Calculated properties

According to HSE06 ΔSCF, a Si atom (bonded to 3 O at 1.63 to 1.66 Å and 1 Si at 2.42 Å; 1.4 Å from the defect's centre; 2.5 Å into the amorphous SiO2 from the interface) at an O vacancy (charge 0; 3.1 Å into the amorphous SiO2 from the interface) in a stack of SiO2 on Si(001) (remark: atoms' shifts narrowly missed their lab check; one small model of the interface; the frozen core made Si's shifts 12% too large in test molecules) has a defect-induced shift in the Si 2p binding energy of the same atom of -0.62 eV.
At the r2SCAN ΔSCF on HSE06 geometries level, a Si atom (bonded to 1 H at 1.48 Å, 1 O at 1.66 Å and 2 Si at 2.31 to 2.33 Å; 0.6 Å into the Si from the Si/SiO2 interface at the channel's upper face) in a stack of ZrO2/SiO2 on Si(001) (remark: atoms' shifts narrowly missed their lab check; one small model of the interface; the frozen core made Si's shifts 12% too large in test molecules) shows a Si 2p core-electron binding energy shift (ΔCEBE), with the average inside the silicon set to zero of 1.00 eV.
At the HSE06 ΔSCF on r2SCAN geometries level, the point defect Os_Si in silicon (Si) (charge 0, atom: Si with 1 Os at 2.32 Å and 3 Si at 2.37 Å, 2.3 Å from the defect) (remark: such values missed their lab check; one k-point can split like atoms by about 0.3 eV; the frozen core may make Si's shifts 10 to 20% too large) shows a Si 2p XPS chemical shift relative to the defect-free host of -0.18 eV.
According to HSE06 ΔSCF, a Si atom (bonded to 3 O at 1.58 to 1.65 Å and 1 Si at 2.30 Å; 1.6 Å from the defect's centre; 2.1 Å into the amorphous SiO2 from the interface) at an O vacancy (charge 0; 3.5 Å into the amorphous SiO2 from the interface) in a stack of amorphous SiO2 with a monoclinic HfO2(001) overlayer (remark: atoms' shifts narrowly missed their lab check; one small model of the interface; the frozen core made Si's shifts 12% too large in test molecules) has a Si 2p BE shift (reference: mean peak position inside the amorphous SiO2, defect absent) of -1.51 eV.
At the HSE06 ΔSCF level, a Si atom (bonded to 4 O at 1.59 to 1.63 Å; 4.9 Å into the amorphous SiO2 from the interface) in a stack of SiO2-covered Si3N4 (remark: atoms' shifts narrowly missed their lab check; one small model of the interface; the frozen core made Si's shifts 12% too large in test molecules; includes this model's interface dipole) shows a silicon 2p binding energy minus its average over the interior of the amorphous Si3N4 layer of 1.51 eV.
At the r2SCAN ΔSCF on HSE06 geometries level, a Si atom (bonded to 4 O at 1.60 to 1.63 Å; 4.9 Å into the amorphous SiO2 from the interface at the Si face (0001) of 4H-SiC) in a stack of 4H-SiC with a nitrided SiO2 dielectric on its polar faces (remark: atoms' shifts narrowly missed their lab check; one small model of the interface; the frozen core made Si's shifts 12% too large in test molecules; includes this model's interface dipole) shows a Si 2p binding energy shift relative to the average inside the 4H-SiC of 2.64 eV.
At the HSE06 ΔSCF level, a Si atom (bonded to 3 N at 1.74 to 1.79 Å and 1 Si at 2.29 Å; 1.5 Å from the defect's centre; 3.4 Å into the amorphous Si3N4 from the interface at the Ga face (0001) of GaN) at an N vacancy (charge +1; 3.7 Å into the amorphous Si3N4 from the interface at the Ga face (0001) of GaN) in a stack of Si3N4/GaN (polar faces) (remark: atoms' shifts narrowly missed their lab check; one small model of the interface; includes a wider rearrangement of the stack; the frozen core made Si's shifts 12% too large in test molecules) shows a defect-induced shift in the Si 2p binding energy of the same atom of -0.32 eV.
At the PBEsol ΔSCF on HSE06 geometries level, a Si atom (bonded to 1 O at 1.73 Å and 2 Si at 2.40 Å; 0.0 Å from the defect's centre; 0.2 Å into the Si from the Si/SiO2 interface at the channel's upper face) at a Si dangling bond (backed by two Si and one O) (charge -1; 0.2 Å into the Si from the Si/SiO2 interface at the channel's upper face) in a stack of La-doped HfO2/SiO2 gate stack on Si(001) (remark: atoms' shifts narrowly missed their lab check; one small model of the interface; the frozen core made Si's shifts 12% too large in test molecules) shows a defect-induced shift in the Si 2p binding energy of the same atom of -1.43 eV, an initial-state component of the Si 2p CLS vs. the same atom in the defect-free cell of -1.08 eV and a contribution of final-state screening to the silicon 2p XPS shift compared with the same atom without the defect of -0.35 eV.